DFT results

Crystal  Symmetry  Case  Theory  Remark  Electron affinity [eV]
CdAs$_{2}$(001) surface  P4$_{1}$2$_{1}$2  10.3 Å film  r²SCAN  -  3.39
CrTe$_{2}$I  C2/m  2D slab, 1 layer  rVV10  -  4.51
La4N2SSe2  C2/m  (010) surface, 8.0 Å film  HSE  -  2.30
ordered InSe$_{0.75}$S$_{0.25}$  Pm  2D slab, 2 layers  r2SCAN+rVV10  doubtful  4.42
half-Heusler ZrNiGe(110) surface  F-43m  4.1 Å film  rVV10  -  3.92
NiO$_{2}$  -  N incorporated on the O sublattice ($\mathrm{N_{O}}$) in a sheet, 1 in 24  r²SCAN  doubtful  7.45
Mn$_{2}$Ag$_{2}$AlS$_{6}$  -  film, in (010) orientation,, about 10 Å thick (on the ordered crystal's own axes), with Se for the outermost S  GGA-PBEsol  -  5.33
Tl$_{2}$MnCl$_{2}$Br$_{4}$(101) surface  I4/mmm  11.4 Å film  HISS  -  6.27
RaSrCdSb2  Cmc21  (010) surface, 9.4 Å film  LAK  -  1.98
V$_{2}$Se$_{3}$(010) surface  Cm  10.3 Å film  r²SCAN  doubtful  5.15
SrLaAgSe$_{3}$(100) surface  P2$_{1}$/m  7.6 Å film  r²SCAN  -  3.46
Hf$_{2}$Pt$_{2}$S$_{3}$Se$_{5}$  -  As incorporated on the S sublattice ($\mathrm{As_{S}}$) (site 1 of 3) in a sheet, 1 in 9  GGA-PBEsol  doubtful  5.18
T-YNbO$_{4}$(001) surface  -  8.2 Å film  SCAN+rVV10  -  3.37
Sn$_{2}$O$_{3}$  C2/m  2D slab, 1 layer  HSE06+D3(BJ)  -  3.02
Pb$_{4}$SnTe$_{5}$(100) surface  Immm  9.1 Å film  HSE  -  3.63
double perovskite Ca$_{2}$ScSbO$_{6}$(010) surface  -  5.6 Å film  GGA-PBEsol  -  3.06